Simulation summary

defect complex of an oxygen vacancy and an added chlorine atom near the a-HfO2/a-SiO2 heterointerface (1.2 angstroms inside the HfO2 (amorphous) from interface 1) was studied in HSE06 (remark: one site in one model; a nearby site is lower; a lower state of another sort isn't counted; a lower structure may be missing; includes a wider rearrangement of the stack; not checked against measurements), where its binding energy of Cl relative to a free Cl atom (positive if bound), Fermi level at the VBM of amorphous HfO2 equals 0.94 eV and its binding energy with respect to atomic Cl (positive = exothermic binding) at EF = EV + Eg/2 of amorphous HfO2 equals 3.71 eV.